DFT results

formula; system; functional; remark; electronic energy of reaction [eV]; ΔrG at 200 °C, pi = 1 bar for every gas [eV]; ΔrG at 300 °C, pi = 1 bar for every gas [eV]; ΔrG at 400 °C, pi = 1 bar for every gas [eV]
the reaction 1/2 [CoCl2]2(g) + 1/3 B2H6(g) → Co(s) + 2/3 BCl3(g) + H2(g); -; RPBE//rev-vdW-DF2; this method missed its lab check, putting depositions too far uphill; -1.18; -1.58; -1.64; -1.70
the reaction Ni(acac)2(g) + 21/5 chd(g) → Ni(s) + 21/5 C6H6(g) + 3 C2H4(g) + 4 CO(g) + 26/5 H2(g); acac: acetylacetonate, chd: 1,3-cyclohexadiene; optB88-vdW//rev-vdW-DF2; this method missed its lab check, putting depositions too far uphill; 5.74; -3.27; -4.83; -6.39